Relaxed structures from a DFT study of an uncharged 180° domain wall in an SnS-type monolayer of GeSe; at +4% strain along the armchair axis with the other axis held

They can include metastable forms, forms that only their symmetry keeps from distorting, and reference structures, such as a clean host or a free molecule. Many lattices were held, and may come from another functional.

A free-standing sheet (12 Ge and 12 Se atoms), relaxed in r2SCAN+rVV10:
24
Lattice="4.8004 0 0 0 22.634 0 0 0 17" pbc="T T F"
Se 0.218 0 7.088
Se 0.218 11.317 7.088
Ge 3.252 1.96 7.273
Ge 3.403 5.658 7.264
Ge 3.252 9.357 7.273
Ge 1.985 13.277 7.273
Ge 1.834 16.975 7.264
Ge 1.985 20.674 7.273
Se 0.306 3.775 7.42
Se 0.306 7.542 7.42
Se 0.13 15.092 7.42
Se 0.13 18.859 7.42
Ge 0.218 0 9.519
Ge 0.218 11.317 9.519
Se 2.627 1.798 9.678
Se 2.747 5.658 9.699
Se 2.627 9.519 9.678
Se 2.61 13.115 9.678
Se 2.489 16.975 9.699
Se 2.61 20.836 9.678
Ge 1.028 3.772 9.844
Ge 1.028 7.545 9.844
Ge 4.209 15.089 9.844
Ge 4.209 18.862 9.844

A free-standing sheet (12 Ge and 12 Se atoms), relaxed in r2SCAN+rVV10:
24
Lattice="4.8004 0 0 0 22.634 0 0 0 17" pbc="T T F"
Ge 2.954 1.886 7.199
Ge 2.954 5.658 7.199
Ge 2.954 9.431 7.199
Ge 2.954 13.203 7.199
Ge 2.954 16.975 7.199
Ge 2.954 20.748 7.199
Se 4.683 0 7.364
Se 4.683 3.772 7.364
Se 4.683 7.545 7.364
Se 4.683 11.317 7.364
Se 4.683 15.089 7.364
Se 4.683 18.862 7.364
Se 2.283 1.886 9.636
Se 2.283 5.658 9.636
Se 2.283 9.431 9.636
Se 2.283 13.203 9.636
Se 2.283 16.975 9.636
Se 2.283 20.748 9.636
Ge 0.554 0 9.801
Ge 0.554 3.772 9.801
Ge 0.554 7.545 9.801
Ge 0.554 11.317 9.801
Ge 0.554 15.089 9.801
Ge 0.554 18.862 9.801

A free-standing sheet (12 Ge and 12 Se atoms), relaxed in r2SCAN+rVV10:
24
Lattice="4.8004 0 0 0 22.634 0 0 0 17" pbc="T T F"
Ge 3.612 5.694 7.212
Ge 3.521 9.415 7.211
Se 0.642 11.166 7.161
Ge 1.625 17.011 7.212
Ge 1.716 20.732 7.211
Se 4.595 22.483 7.161
Se 0.561 3.809 7.336
Se 4.676 15.126 7.336
Ge 3.424 2.135 7.381
Se 0.529 7.55 7.358
Ge 1.813 13.452 7.381
Se 4.707 18.867 7.358
Se 2.93 5.654 9.642
Ge 1.023 11.068 9.619
Se 2.307 16.971 9.642
Ge 4.213 22.385 9.619
Se 2.961 9.394 9.664
Se 2.276 20.711 9.664
Se 3.042 2.037 9.839
Ge 1.121 3.788 9.789
Ge 1.212 7.509 9.788
Se 2.194 13.354 9.839
Ge 4.116 15.105 9.789
Ge 4.025 18.826 9.788

A free-standing sheet (20 Ge and 20 Se atoms), relaxed in r2SCAN+rVV10:
40
Lattice="4.8004 0 0 0 37.7233 0 0 0 17" pbc="T T F"
Se 0.218 0 7.076
Se 0.218 18.862 7.076
Ge 3.431 5.714 7.227
Ge 3.442 9.431 7.226
Ge 3.431 13.147 7.227
Ge 1.806 24.576 7.227
Ge 1.795 28.292 7.226
Ge 1.806 32.009 7.227
Ge 3.259 1.977 7.259
Ge 3.259 16.885 7.259
Ge 1.977 20.839 7.259
Ge 1.977 35.746 7.259
Se 0.313 3.804 7.394
Se 0.377 7.566 7.399
Se 0.377 11.295 7.399
Se 0.313 15.058 7.394
Se 0.123 22.665 7.394
Se 0.06 26.428 7.399
Se 0.06 30.157 7.399
Se 0.123 33.92 7.394
Ge 0.218 0 9.504
Ge 0.218 18.862 9.504
Se 2.632 1.815 9.661
Se 2.766 5.689 9.665
Se 2.773 9.431 9.67
Se 2.766 13.172 9.665
Se 2.632 17.047 9.661
Se 2.605 20.677 9.661
Se 2.471 24.551 9.665
Se 2.464 28.292 9.67
Se 2.471 32.034 9.665
Se 2.605 35.908 9.661
Ge 1.041 3.804 9.814
Ge 1.038 7.563 9.843
Ge 1.038 11.298 9.843
Ge 1.041 15.058 9.814
Ge 4.196 22.666 9.814
Ge 4.199 26.425 9.843
Ge 4.199 30.16 9.843
Ge 4.196 33.919 9.814

A free-standing sheet (20 Ge and 20 Se atoms), relaxed in r2SCAN+rVV10:
40
Lattice="4.8004 0 0 0 37.7233 0 0 0 17" pbc="T T F"
Ge 2.954 1.886 7.199
Ge 2.954 5.659 7.199
Ge 2.954 9.431 7.199
Ge 2.954 13.203 7.199
Ge 2.954 16.975 7.199
Ge 2.954 20.748 7.199
Ge 2.954 24.52 7.199
Ge 2.954 28.292 7.199
Ge 2.954 32.065 7.199
Ge 2.954 35.837 7.199
Se 4.683 0 7.364
Se 4.683 3.772 7.364
Se 4.683 7.545 7.364
Se 4.683 11.317 7.364
Se 4.683 15.089 7.364
Se 4.683 18.862 7.364
Se 4.683 22.634 7.364
Se 4.683 26.406 7.364
Se 4.683 30.179 7.364
Se 4.683 33.951 7.364
Se 2.283 1.886 9.636
Se 2.283 5.659 9.636
Se 2.283 9.431 9.636
Se 2.283 13.203 9.636
Se 2.283 16.975 9.636
Se 2.283 20.748 9.636
Se 2.283 24.52 9.636
Se 2.283 28.292 9.636
Se 2.283 32.065 9.636
Se 2.283 35.837 9.636
Ge 0.554 0 9.801
Ge 0.554 3.772 9.801
Ge 0.554 7.545 9.801
Ge 0.554 11.317 9.801
Ge 0.554 15.089 9.801
Ge 0.554 18.862 9.801
Ge 0.554 22.634 9.801
Ge 0.554 26.406 9.801
Ge 0.554 30.179 9.801
Ge 0.554 33.951 9.801

A free-standing sheet (20 Ge and 20 Se atoms), relaxed in r2SCAN+rVV10:
40
Lattice="4.8004 0 0 0 37.7233 0 0 0 17" pbc="T T F"
Ge 3.631 5.741 7.209
Ge 3.635 9.45 7.196
Ge 3.631 13.159 7.2
Ge 3.548 16.915 7.211
Se 0.65 18.695 7.168
Ge 1.605 24.603 7.209
Ge 1.602 28.312 7.196
Ge 1.606 32.021 7.2
Ge 1.689 35.777 7.211
Se 4.587 37.556 7.168
Se 0.57 3.842 7.338
Se 4.666 22.704 7.338
Ge 3.439 2.145 7.38
Se 0.575 7.591 7.355
Se 0.574 11.304 7.36
Se 0.541 15.037 7.364
Ge 1.798 21.007 7.38
Se 4.661 26.452 7.355
Se 4.662 30.166 7.36
Se 4.696 33.899 7.364
Se 2.941 5.71 9.636
Se 2.975 9.443 9.64
Se 2.975 13.157 9.645
Ge 1.039 18.603 9.62
Se 2.296 24.572 9.636
Se 2.262 28.305 9.64
Se 2.261 32.019 9.645
Ge 4.198 37.464 9.62
Se 2.971 16.905 9.662
Se 2.266 35.767 9.662
Se 3.05 2.053 9.832
Ge 1.147 3.833 9.789
Ge 1.231 7.589 9.8
Ge 1.235 11.298 9.804
Ge 1.231 15.007 9.791
Se 2.186 20.915 9.832
Ge 4.089 22.694 9.789
Ge 4.006 26.451 9.8
Ge 4.002 30.16 9.804
Ge 4.006 33.868 9.791

A free-standing sheet (12 Ge and 12 Se atoms), relaxed in PBEsol:
24
Lattice="4.2334 0 0 0 23.6598 0 0 0 17" pbc="T T F"
Se 0.192 0 7.164
Se 0.23 3.931 7.196
Se 0.23 7.899 7.196
Se 0.192 11.83 7.164
Se 0.155 15.761 7.196
Se 0.155 19.729 7.196
Ge 2.504 1.978 7.35
Ge 2.657 5.915 7.325
Ge 2.504 9.852 7.35
Ge 2.115 13.808 7.35
Ge 1.961 17.745 7.325
Ge 2.115 21.682 7.35
Ge 0.192 0 9.636
Ge 0.192 11.83 9.636
Ge 0.503 3.947 9.67
Ge 0.503 7.883 9.67
Ge 4.116 15.777 9.67
Ge 4.116 19.713 9.67
Se 2.327 1.956 9.822
Se 2.357 5.915 9.799
Se 2.327 9.874 9.822
Se 2.291 13.786 9.822
Se 2.261 17.745 9.799
Se 2.291 21.703 9.822

A free-standing sheet (12 Ge and 12 Se atoms), relaxed in PBEsol:
24
Lattice="4.2334 0 0 0 23.6598 0 0 0 17" pbc="T T F"
Se 0.018 0 7.211
Se 0.018 3.943 7.211
Se 0.018 7.887 7.211
Se 0.018 11.83 7.211
Se 0.018 15.773 7.211
Se 0.018 19.717 7.211
Ge 2.483 1.972 7.308
Ge 2.483 5.915 7.308
Ge 2.483 9.858 7.308
Ge 2.483 13.802 7.308
Ge 2.483 17.745 7.308
Ge 2.483 21.688 7.308
Ge 0.366 0 9.692
Ge 0.366 3.943 9.692
Ge 0.366 7.887 9.692
Ge 0.366 11.83 9.692
Ge 0.366 15.773 9.692
Ge 0.366 19.717 9.692
Se 2.135 1.972 9.789
Se 2.135 5.915 9.789
Se 2.135 9.858 9.789
Se 2.135 13.802 9.789
Se 2.135 17.745 9.789
Se 2.135 21.688 9.789

A free-standing sheet (12 Ge and 12 Se atoms), relaxed in PBEsol:
24
Lattice="4.2334 0 0 0 23.6598 0 0 0 17" pbc="T T F"
Se 0.178 0.007 7.168
Se 0.218 3.928 7.187
Se 0.238 7.894 7.201
Se 0.207 11.837 7.168
Se 0.166 15.758 7.187
Se 0.147 19.724 7.201
Ge 2.65 5.919 7.325
Ge 2.568 9.855 7.339
Ge 1.968 17.749 7.325
Ge 2.05 21.685 7.339
Ge 2.424 1.979 7.36
Ge 2.194 13.809 7.36
Ge 0.307 11.822 9.64
Ge 0.077 23.652 9.64
Ge 0.451 3.946 9.661
Ge 0.533 7.883 9.675
Ge 4.167 15.776 9.661
Ge 4.085 19.712 9.675
Se 2.323 1.965 9.832
Se 2.355 5.907 9.799
Se 2.335 9.874 9.813
Se 2.295 13.795 9.832
Se 2.264 17.737 9.799
Se 2.283 21.704 9.813

A free-standing sheet (20 Ge and 20 Se atoms), relaxed in PBEsol:
40
Lattice="4.2334 0 0 0 39.433 0 0 0 17" pbc="T T F"
Se 0.192 0 7.158
Se 0.242 3.931 7.199
Se 0.281 7.886 7.21
Se 0.281 11.83 7.21
Se 0.242 15.786 7.199
Se 0.192 19.717 7.158
Se 0.143 23.647 7.199
Se 0.104 27.603 7.21
Se 0.104 31.547 7.21
Se 0.143 35.502 7.199
Ge 2.526 1.983 7.348
Ge 2.715 5.924 7.316
Ge 2.742 9.858 7.312
Ge 2.715 13.793 7.316
Ge 2.526 17.733 7.348
Ge 2.092 21.7 7.348
Ge 1.903 25.64 7.316
Ge 1.877 29.575 7.312
Ge 1.903 33.509 7.316
Ge 2.092 37.45 7.348
Ge 0.192 0 9.63
Ge 0.192 19.717 9.63
Ge 0.538 3.953 9.674
Ge 0.62 7.891 9.69
Ge 0.62 11.826 9.69
Ge 0.538 15.763 9.674
Ge 4.08 23.67 9.674
Ge 3.999 27.607 9.69
Ge 3.999 31.542 9.69
Ge 4.08 35.48 9.674
Se 2.331 1.955 9.821
Se 2.384 5.91 9.794
Se 2.401 9.858 9.793
Se 2.384 13.807 9.794
Se 2.331 17.762 9.821
Se 2.287 21.671 9.821
Se 2.234 25.626 9.794
Se 2.218 29.575 9.793
Se 2.234 33.523 9.794
Se 2.287 37.478 9.821

A free-standing sheet (20 Ge and 20 Se atoms), relaxed in PBEsol:
40
Lattice="4.2334 0 0 0 39.433 0 0 0 17" pbc="T T F"
Se 0.018 0 7.211
Se 0.018 3.943 7.211
Se 0.018 7.887 7.211
Se 0.018 11.83 7.211
Se 0.018 15.773 7.211
Se 0.018 19.717 7.211
Se 0.018 23.66 7.211
Se 0.018 27.603 7.211
Se 0.018 31.546 7.211
Se 0.018 35.49 7.211
Ge 2.483 1.972 7.308
Ge 2.483 5.915 7.308
Ge 2.483 9.858 7.308
Ge 2.483 13.802 7.308
Ge 2.483 17.745 7.308
Ge 2.483 21.688 7.308
Ge 2.483 25.631 7.308
Ge 2.483 29.575 7.308
Ge 2.483 33.518 7.308
Ge 2.483 37.461 7.308
Ge 0.366 0 9.692
Ge 0.366 3.943 9.692
Ge 0.366 7.887 9.692
Ge 0.366 11.83 9.692
Ge 0.366 15.773 9.692
Ge 0.366 19.717 9.692
Ge 0.366 23.66 9.692
Ge 0.366 27.603 9.692
Ge 0.366 31.546 9.692
Ge 0.366 35.49 9.692
Se 2.135 1.972 9.789
Se 2.135 5.915 9.789
Se 2.135 9.858 9.789
Se 2.135 13.802 9.789
Se 2.135 17.745 9.789
Se 2.135 21.688 9.789
Se 2.135 25.631 9.789
Se 2.135 29.575 9.789
Se 2.135 33.518 9.789
Se 2.135 37.461 9.789

A free-standing sheet (20 Ge and 20 Se atoms), relaxed in PBEsol:
40
Lattice="4.2334 0 0 0 39.433 0 0 0 17" pbc="T T F"
Se 0.177 0.007 7.166
Se 0.226 3.926 7.188
Se 0.275 7.885 7.206
Se 0.282 11.831 7.209
Se 0.255 15.783 7.207
Se 0.207 19.724 7.166
Se 0.159 23.642 7.188
Se 0.109 27.602 7.206
Se 0.103 31.548 7.209
Se 0.13 35.499 7.207
Ge 2.692 5.925 7.318
Ge 2.74 9.861 7.31
Ge 2.727 13.796 7.314
Ge 2.597 17.737 7.337
Ge 1.926 25.641 7.318
Ge 1.879 29.577 7.31
Ge 1.891 33.513 7.314
Ge 2.022 37.453 7.337
Ge 2.435 1.981 7.362
Ge 2.183 21.698 7.362
Ge 0.318 19.707 9.638
Ge 0.067 39.424 9.638
Ge 0.48 3.951 9.663
Ge 0.611 7.892 9.686
Ge 0.623 11.827 9.69
Ge 0.576 15.763 9.682
Ge 4.138 23.668 9.663
Ge 4.008 27.608 9.686
Ge 3.995 31.544 9.69
Ge 4.043 35.48 9.682
Se 2.324 1.964 9.834
Se 2.371 5.906 9.793
Se 2.399 9.857 9.791
Se 2.392 13.803 9.794
Se 2.343 17.763 9.812
Se 2.294 21.681 9.834
Se 2.247 25.622 9.793
Se 2.219 29.574 9.791
Se 2.226 33.519 9.794
Se 2.275 37.479 9.812

A free-standing sheet (12 Ge and 12 Se atoms), relaxed in LDA:
24
Lattice="4.1869 0 0 0 23.4758 0 0 0 17" pbc="T T F"
Se 0.19 0 7.178
Se 0.223 3.902 7.202
Se 0.223 7.836 7.202
Se 0.19 11.738 7.178
Se 0.158 15.64 7.202
Se 0.158 19.573 7.202
Ge 2.454 1.961 7.349
Ge 2.596 5.869 7.33
Ge 2.454 9.777 7.349
Ge 2.114 13.698 7.349
Ge 1.972 17.607 7.33
Ge 2.114 21.515 7.349
Ge 0.19 0 9.64
Ge 0.19 11.738 9.64
Ge 0.467 3.916 9.666
Ge 0.467 7.822 9.666
Ge 4.101 15.654 9.666
Ge 4.101 19.56 9.666
Se 2.299 1.943 9.812
Se 2.326 5.869 9.794
Se 2.299 9.795 9.812
Se 2.268 13.681 9.812
Se 2.242 17.607 9.794
Se 2.268 21.532 9.812

A free-standing sheet (12 Ge and 12 Se atoms), relaxed in LDA:
24
Lattice="4.1869 0 0 0 23.4758 0 0 0 17" pbc="T T F"
Se 0.024 0 7.218
Se 0.024 3.913 7.218
Se 0.024 7.825 7.218
Se 0.024 11.738 7.218
Se 0.024 15.651 7.218
Se 0.024 19.563 7.218
Ge 2.45 1.956 7.312
Ge 2.45 5.869 7.312
Ge 2.45 9.782 7.312
Ge 2.45 13.694 7.312
Ge 2.45 17.607 7.312
Ge 2.45 21.519 7.312
Ge 0.357 0 9.688
Ge 0.357 3.913 9.688
Ge 0.357 7.825 9.688
Ge 0.357 11.738 9.688
Ge 0.357 15.651 9.688
Ge 0.357 19.563 9.688
Se 2.117 1.956 9.782
Se 2.117 5.869 9.782
Se 2.117 9.782 9.782
Se 2.117 13.694 9.782
Se 2.117 17.607 9.782
Se 2.117 21.519 9.782

A free-standing sheet (12 Ge and 12 Se atoms), relaxed in LDA:
24
Lattice="4.1869 0 0 0 23.4758 0 0 0 17" pbc="T T F"
Se 0.179 0.006 7.181
Se 0.213 3.899 7.195
Se 0.23 7.832 7.206
Se 0.202 11.744 7.181
Se 0.168 15.637 7.195
Se 0.151 19.57 7.206
Ge 2.588 5.872 7.33
Ge 2.512 9.78 7.341
Ge 1.98 17.61 7.33
Ge 2.055 21.518 7.341
Ge 2.382 1.961 7.356
Ge 2.186 13.699 7.356
Ge 0.288 11.733 9.644
Ge 0.092 23.471 9.644
Ge 0.419 3.915 9.659
Ge 0.495 7.822 9.67
Ge 4.149 15.652 9.659
Ge 4.073 19.56 9.67
Se 2.295 1.95 9.819
Se 2.323 5.863 9.794
Se 2.306 9.795 9.805
Se 2.272 13.688 9.819
Se 2.244 17.6 9.794
Se 2.261 21.533 9.805

A free-standing sheet (20 Ge and 20 Se atoms), relaxed in LDA:
40
Lattice="4.1869 0 0 0 39.1263 0 0 0 17" pbc="T T F"
Se 0.19 0 7.173
Se 0.236 3.9 7.206
Se 0.273 7.824 7.216
Se 0.273 11.739 7.216
Se 0.236 15.663 7.206
Se 0.19 19.563 7.173
Se 0.144 23.463 7.206
Se 0.107 27.387 7.216
Se 0.107 31.302 7.216
Se 0.144 35.226 7.206
Ge 2.481 1.966 7.349
Ge 2.666 5.877 7.32
Ge 2.695 9.782 7.316
Ge 2.666 13.686 7.32
Ge 2.481 17.597 7.349
Ge 2.087 21.529 7.349
Ge 1.902 25.44 7.32
Ge 1.873 29.345 7.316
Ge 1.902 33.249 7.32
Ge 2.087 37.161 7.349
Ge 0.19 0 9.635
Ge 0.19 19.563 9.635
Ge 0.511 3.922 9.67
Ge 0.595 7.829 9.686
Ge 0.595 11.734 9.686
Ge 0.511 15.641 9.67
Ge 4.057 23.485 9.67
Ge 3.972 27.392 9.686
Ge 3.972 31.297 9.686
Ge 4.057 35.204 9.67
Se 2.304 1.942 9.811
Se 2.354 5.863 9.787
Se 2.37 9.782 9.786
Se 2.354 13.7 9.787
Se 2.304 17.622 9.811
Se 2.263 21.505 9.811
Se 2.214 25.427 9.787
Se 2.198 29.345 9.786
Se 2.214 33.263 9.787
Se 2.263 37.185 9.811

A free-standing sheet (20 Ge and 20 Se atoms), relaxed in LDA:
40
Lattice="4.1869 0 0 0 39.1263 0 0 0 17" pbc="T T F"
Se 0.024 0 7.218
Se 0.024 3.913 7.218
Se 0.024 7.825 7.218
Se 0.024 11.738 7.218
Se 0.024 15.651 7.218
Se 0.024 19.563 7.218
Se 0.024 23.476 7.218
Se 0.024 27.388 7.218
Se 0.024 31.301 7.218
Se 0.024 35.214 7.218
Ge 2.45 1.956 7.312
Ge 2.45 5.869 7.312
Ge 2.45 9.782 7.312
Ge 2.45 13.694 7.312
Ge 2.45 17.607 7.312
Ge 2.45 21.519 7.312
Ge 2.45 25.432 7.312
Ge 2.45 29.345 7.312
Ge 2.45 33.257 7.312
Ge 2.45 37.17 7.312
Ge 0.357 0 9.688
Ge 0.357 3.913 9.688
Ge 0.357 7.825 9.688
Ge 0.357 11.738 9.688
Ge 0.357 15.651 9.688
Ge 0.357 19.563 9.688
Ge 0.357 23.476 9.688
Ge 0.357 27.388 9.688
Ge 0.357 31.301 9.688
Ge 0.357 35.214 9.688
Se 2.117 1.956 9.782
Se 2.117 5.869 9.782
Se 2.117 9.782 9.782
Se 2.117 13.694 9.782
Se 2.117 17.607 9.782
Se 2.117 21.519 9.782
Se 2.117 25.432 9.782
Se 2.117 29.345 9.782
Se 2.117 33.257 9.782
Se 2.117 37.17 9.782

A free-standing sheet (20 Ge and 20 Se atoms), relaxed in LDA:
40
Lattice="4.1869 0 0 0 39.1263 0 0 0 17" pbc="T T F"
Se 0.177 0.007 7.179
Se 0.222 3.897 7.197
Se 0.269 7.823 7.214
Se 0.275 11.739 7.216
Se 0.249 15.66 7.212
Se 0.204 19.57 7.179
Se 0.158 23.46 7.197
Se 0.112 27.386 7.214
Se 0.105 31.302 7.216
Se 0.132 35.223 7.212
Ge 2.643 5.879 7.322
Ge 2.693 9.784 7.315
Ge 2.68 13.689 7.317
Ge 2.548 17.598 7.339
Ge 1.925 25.442 7.322
Ge 1.874 29.347 7.315
Ge 1.888 33.252 7.317
Ge 2.019 37.162 7.339
Ge 2.397 1.965 7.36
Ge 2.171 21.528 7.36
Ge 0.303 19.555 9.64
Ge 0.077 39.118 9.64
Ge 0.455 3.921 9.661
Ge 0.587 7.831 9.683
Ge 0.6 11.736 9.685
Ge 0.549 15.641 9.678
Ge 4.112 23.484 9.661
Ge 3.981 27.394 9.683
Ge 3.968 31.299 9.685
Ge 4.018 35.204 9.678
Se 2.297 1.95 9.821
Se 2.342 5.86 9.788
Se 2.369 9.781 9.784
Se 2.362 13.696 9.786
Se 2.316 17.622 9.803
Se 2.271 21.513 9.821
Se 2.225 25.423 9.788
Se 2.199 29.344 9.784
Se 2.205 33.259 9.786
Se 2.252 37.186 9.803
